Simulation summary

crystal	case	method	N-O distance (breaking bond) [Å]	N-O Mayer bond order (breaking bond)	W-O distance (forming bond) [Å]	W-O Mayer bond order (forming bond)
transition state of the gas-phase oxygen transfer WCp2 + N2O → WOCp2 + N2	triplet path	ωB97X-D3(BJ)	1.30	1.17	2.47	0.35